[HSE06 hybrid DFT] intermetallic Ca₂MgZn₃ in P6₃/mmc, Ag_Mg, site fraction 1/6: electronic DOS in a window of about ±0.4 eV centered on the Fermi energy = 0.440 states/eV per atom
[SOGGA] BaMgPt2In in I-4m2, Ni substituting for Pt, 10% Ni: electronic DOS in a window of about ±0.4 eV centered on the Fermi energy = 0.498 states/eV per atom
[optPBE-vdW] Sc3ZnO in Pm-3m, neutral Sc-on-Zn antisite, 40-atom cell: electronic DOS in a window of about ±0.4 eV centered on the Fermi energy = 0.692 states/eV per atom
[GAM] calcium lanthanum aluminum silicide (CaLaAl₂Si₂) in P3̄m1 (remark: doubtful: it relaxed to a cell whose proportions differ from the given one's by over 8%): electronic DOS in a window of about ±0.4 eV centered on the Fermi energy = 0.497 states/eV per atom
[DFT (PBEsol)] intermetallic CrPt₂ in Fmmm (remark: doubtful: it relaxed to a cell whose proportions differ from the given one's by over 8%): electronic DOS in a window of about ±0.4 eV centered on the Fermi energy = 0.728 states/eV per atom, largest on-site spin moment = 2.057 μ_B
[SOGGA11] Ti2TaAlC2 in P-3m1, N substituting for C (next to 3 Ta and 3 Ti), 1 in 16: electronic DOS in a window of about ±0.4 eV centered on the Fermi energy = 0.354 states/eV per atom
[PBEsol+SOC] copper palladium oxide (Cu₄PdO₈) in F4̄3m (remark: doubtful): electronic DOS in a window of about ±0.4 eV centered on the Fermi energy = 1.083 states/eV per atom, largest on-site spin moment = 0.000 μ_B
[HISS] RuNiAl12 in Amm2, neutral H interstitial, 28-atom cell: electronic DOS in a window of about ±0.4 eV centered on the Fermi energy = 0.318 states/eV per atom
[SOGGA] scandium germanide (ScGe) in P2₁/m: electronic DOS in a window of about ±0.4 eV centered on the Fermi energy = 0.501 states/eV per atom
[MGGAC] barium iridium oxide (Ba₆IrO₂) in C2/m: electronic DOS in a window of about ±0.4 eV centered on the Fermi energy = 0.671 states/eV per atom
[DFT (PBEsol)] Ge1 Rh5 Si2 in Pbam: electronic DOS in a window of about ±0.4 eV centered on the Fermi energy = 0.489 states/eV per atom, maximum phonon frequency at Γ (simulation cell) = 383.9 cm⁻¹, mixing energy relative to Rh₅Si₃ and Rh₅Ge₃ in the Pbam structure = 22.73 meV/atom
[r2SCAN+D3(BJ)+SOC] 1T-TiTe₂: electronic DOS in a window of about ±0.4 eV centered on the Fermi energy = 0.484 states/eV per atom